Simulation summary

When Cr3C2 (Cmcm) is calculated with r2SCAN+rVV10, the site magnetic moment (max.) is 1.12 μ_B, the magnetization is 0.00 T, the modulus of the electron spin polarization P(EF) is 0.00 % and the lowest energy among non-FM spin configurations, referenced to FM is -54 meV per magnetic atom.
When a neutral vacant O site (VO) in Ni3Ga2TiO8 (R-3m, no. 166) is calculated with r2SCAN, the total magnetic moment change ΔM upon vacancy formation is 0.00 μ_B.
We ran r2SCAN, against HSE06's band edges on a Cu-on-Ca substitution (CuCa) in CaO3 (Aea2, no. 41) and found that its donor CTL below the CB minimum is 4.26 eV, its acceptor CTL w.r.t. VBM is 2.03 eV and its deepest defect transition level, from the nearer of the VBM and CBM is 2.17 eV.
We ran r2SCAN on GaAlSb2 (P-4m2) and found that its electronic dielectric permittivity εel (r2SCAN meta-GGA) is 12.54.